## Sr3Ir4Ga4 (space group I-42m), Si substituting for Ga, 1 in 12
PET-MAD-S 1.6 (machine-learned potential) results
substitution energy: -0.78 eV

## Hf2Si (space group I4/mcm, tetragonal), Mg dopant on a Si site, 1 in 8
LDA results
remark: doubtful: it includes the strain energy of another functional's geometry
substitution energy: 3.78 eV

## ScZn2 (space group P63/mmc), Cd substituting for Zn (6-fold site), 1 in 24
HSE06 results
substitution energy: 0.33 eV

## WBa2O3F4 (space group Cc, monoclinic), Se dopant on an O site (site 3 of 3), 1 in 12
WC results
remark: doubtful: it includes the strain energy of another functional's geometry
substitution energy: 4.99 eV